| Crystal | Symmetry | System | Theory | Work function [eV] |
|---|---|---|---|---|
| YPt2GaGe | P4/nmm | (100) surface, 6.2 Å film | r2SCAN+SOC | 4.16 |